Simulation summary

tetragonal Fe2PtAl3 (P4/mmm, No. 123), neutral V_Al center (14-fold site), 24-site supercell by r²SCAN → density of states within about 0.4 eV of the Fermi level 0.587 states/eV per atom, spin polarisation near the Fermi level -32.75 %, largest spin moment on one atom 2.421 μB
hexagonal MgSn2 (P-62m, No. 189) by GGA-PBEsol → density of states within about 0.4 eV of the Fermi level 0.530 states/eV per atom